Computed values

According to r2SCAN+rVV10, a single Ru adatom on the Cu_0.75Mo_0.25 top layer of Cu(111) (remark: not checked against measurements; the adatom is metastable, as it's lower once it enters or rearranges the surface; it may sink or react before it hops; the program warned about an electronic state; the added element's arrangement is assumed) has a hopping diffusion barrier in the easiest direction of 0.535 eV.